Crystal, Space group, Functional, Result
BaCa5Mg4, P4/mmm, r2SCAN, minimum Ca–Mg interatomic distance 3.43 Å; shortest Ba–Ba bond length 3.99 Å
Sc2Hf2C3, C2/m, r2SCAN, minimum Hf–C interatomic distance 2.24 Å; minimum Sc–C interatomic distance 2.28 Å
SrMgSn3, I-4m2, r2SCAN, minimum Mg–Sn interatomic distance 3.03 Å; shortest Sn–Sn bond length 3.03 Å; minimum Sr–Sn interatomic distance 3.60 Å
Ba2Pd6ZnSi, R-3m, r2SCAN, minimum Pd–Si interatomic distance 2.42 Å; minimum Pd–Zn interatomic distance 2.49 Å; minimum Ba–Pd interatomic distance 3.18 Å